Simulation summary

When HfTaV2Ge2 (P4mm) is calculated with r2SCAN meta-GGA, the mean Bader charge (Hf) is 1.43 e, the mean Bader charge (Ta) is 0.74 e, the mean Bader charge (V) is 0.57 e and the mean Bader charge (Ge) is -1.66 e.